Calculated properties

optB88-vdW//r²SCAN+rVV10 predicts that the reaction MoO2Cl2 → MoO2Cl* + Cl* at a full inhibitor layer of butanal (bound by butanal → C4H7O* + ½ H2; 5.9 per nm²), less one molecule per cell, on clean Mo(110) surface (lateral cell area: 1.54 nm²) (remark: not checked against measurements) has a reaction energy to the adsorbed products, relative to the separated reactants of -1.13 eV.
rev-vdW-DF2 gives the reaction Ru(CH3)Cp(CO)2* + H* → Ru(CH3)(CO)2* + CpH* on Ru(0001) (remark: this method puts whole depositions too far uphill) a Δ_rE for separately adsorbed species of -0.30 eV.
rev-vdW-DF2//r²SCAN+rVV10 gives the reaction O-SiMe3* + OH → O-SiMe2(OH)* + Me (ligand's substitution by a radical; following O-H* + SiMe3(NMe2) → O-SiMe3* + HNMe2; the grafted Si is bonded to one O of the surface) on α-cristobalite SiO2(101) with 4.9 single silanols per nm² (1.63 nm² cell) (remark: not checked against measurements; other bonds change too) an E(separated products) − E(separated reactants) of -1.76 eV, an energy of the adsorbed products relative to the separated reactants, before desorption of -2.01 eV and an E_des (product) of 0.25 eV.